Calculations on CsNaCdTe2 in No. 119 with DFT-LDA yield a min. optical phonon freq. at Γ (imag. as negative) of 52.90 cm^-1.
Calculations on Na2Li2Zn2SeS3 in No. 8 with HSE yield a ΔEf of -1.17 eV/atom.
With optB86b-vdW, we obtain for ZrTi3Ta4Si4 in No. 38 (remark: doubtful: it includes the strain energy of another functional's geometry) a mixing energy relative to ZrTaSi and TiTaSi in the I4/mmm structure of 14.24 meV per atom.
Calculations on stannite-type Cu2HgGeTe4 with GGA-PBEsol yield a V/N of 28.0 A^3/atom.